Calculated properties

At the r2SCAN level, La3Lu5Pd4 in Pm shows an average volume per atom of 26 Å³ per atom.

At the r2SCAN+rVV10 level, the (10-11) surface of TlNbI3Br3 in R3 (remark: may be polar) shows a surface energy of 0.2 J/m^2.

According to r2SCAN, Ir2FeSn in P4/mmm has an average volume per atom of 15 Å³ per atom.

According to Boltzmann equation in r2SCAN, Ag2Be6GaAlO10 in Pm has a coherence fraction κC/(κP + κC) at room temperature from r2SCAN BTE calculations of 1.50 % and an average frequency-normalised phonon broadening at room temperature at the r2SCAN level of 0.6 %.

According to r2SCAN, Ca₃AlN in Pm-3m has a net spin moment of 0.0 μB/atom.

At the HSE06 level, Zn₂Sb₃As in P2₁/c shows a calculated band gap of 0.6 eV.

According to r2SCAN, Mn₅Fe₃Si₁₆ in P4/mmm has an average volume per atom of 13 Å³ per atom.

According to r2SCAN, ZnGaAlO₄ in Imma has an average volume per atom of 10 Å³ per atom.

According to r2SCAN, Hf₄CN₃ in Pm-3m has a shear modulus G of 188 GPa and an elastic modulus (E) of 458 GPa.

According to r2SCAN, Cu₂AsPS₂ in P3₁ has a ΔHf of -0.2 eV atom⁻¹.

According to r2SCAN, LiCa₂Al in Fm-3m has a ΔHf of -0.2 eV atom⁻¹.

At the r2SCAN+U level, TiNbO₄ in C2/c (remark: the magnetic order is undecided) shows a net spin moment of 0.2 μB/atom.

According to r2SCAN, HfTaO₃N in Cm has a net spin moment of 0.0 μB/atom.

According to PBEsol, Li₇MgCu₄Ge₄ in P-43m (wavelength: 633, thickness: 10) has a smallest principal value of ħω_p of 6.09 eV, a ratio of the second-largest to the largest principal plasma energy of 1, a transparency bandwidth above the lowest plasmon energy of 0.30 eV, a reflectance (633 nm) of 9 %, a LSPR quality factor −ε′/ε″ (λ = 633 nm) of 0.00 and a lightness in CIE L*a*b* colour space of 52.

At the r2SCAN level, MoOs₄B₅ in P-6m2 shows a net spin moment of 0.0 μB/atom.

At the r2SCAN+D4 level, HfSe in P4/nmm shows a ΔHf of -1.2 eV atom⁻¹.

According to r2SCAN+rVV10, MoNOF₇ in R3m has a density of 3.28 g/cc, an energy above the convex hull of competing phases of 34 meV/atom and a cohesive energy of 4.02 eV atom⁻¹.

At the HSE06 with spin-orbit coupling level, K₂PdTeSe in Imm2 shows a conduction-band-edge spin splitting calculated with HSE06 of 67 meV, an energy gap Eg from the HSE06 hybrid functional with spin–orbit interaction of 1.03 eV, a HSE06 share of the spin texture along one axis near the VBM of 99 %, a HSE06 spin splitting at the valence band maximum of 114 meV, a linear spin-splitting coefficient at the valence band maximum (HSE06) of 0.64 eV Å and an Eg^dir − Eg (HSE06+SOC) of 0.98 eV.

According to r2SCAN+rVV10, GaAlGeSiAs₂ in P6₃mc has a net spin moment of 0.0 μB/atom.

At the r2SCAN+rVV10 level, La(CO₃)(NO₃) in P-6m2 shows a net spin moment of 0.0 μB/atom.

According to HSE06, BAsO₃ in P2₁3 has a calculated band gap of 6.4 eV.

According to r2SCAN+rVV10, LaSbTe in P4/nmm has a density of 6.90 g/cc, an energy above the convex hull of competing phases of 6 meV/atom, a cohesive energy of 4.64 eV atom⁻¹ and a Fermi-level density of states of 0.22 per eV per atom.

According to r2SCAN, BeAs in I-4m2 has a ΔHf of 0.0 eV atom⁻¹.

At the HSE06 level, ZnGeSe₃ in C222 shows a calculated band gap of 1.7 eV.

According to an independent-particle absorption spectrum (r2SCAN, shifted to HSE06's gap), Sr₂AgO₃ in Cmcm has a calculated absorption onset relative to the band gap of 0.04 eV, a birefringence at 589 nm of 2.426 and a n(589 nm) of 3.81.

At the r2SCAN level, the (100) surface of HgZn2S3 in Fdd2 shows a surface energy of 0.4 J/m^2.

According to phonons alone in r2SCAN, at 300 K, Tb₂Ni₆InAl₉ in P6/mmm has an electron mean free path λ at room temperature (r2SCAN) of 12.1 nm.

According to Boltzmann equation in r2SCAN, NaTaSe2 in P63/mmc (temperature: 300) has a directionally averaged lattice contribution to the thermal conductivity at room temperature (DFT, r2SCAN) of 8.4 W m-1 K-1, a r2SCAN BTE phonon thermal conductivity κph in the direction of poorest heat conduction at room temperature of 3.19 W m-1 K-1, a κL anisotropy (max/min) at room temperature from the r²SCAN phonon BTE of 3.43, an average phonon linewidth-to-frequency ratio at room temperature from the Boltzmann transport equation with r2SCAN of 0.86 % and a coherence fraction κC/(κP + κC) at room temperature from r2SCAN BTE calculations of 1.43 %.

According to HSE06+D3, PtSnS₄ in P2/m has a ΔHf of -0.5 eV atom⁻¹.

According to r2SCAN, Cr₂TiO₅ in C2/c has a ΔHf of -2.7 eV atom⁻¹.

At the a learned potential, in random cells that it relaxed and DFT didn't level, Mg₆Cd₂SeS₇ in P3m1 (pair: Cd Mg) shows a chemical ordering energy from an ML potential on its own optimized structures, without DFT reoptimization of 12 meV/atom.

At the PBEsol, with the gap widened to HSE06's level, alpha-GeTe (carriers: holes) shows an electronic dielectric constant with a scissor shift to the HSE06 band gap of 30.6 and a static dielectric constant ε0 with a scissor correction to the HSE06 gap of 62.8.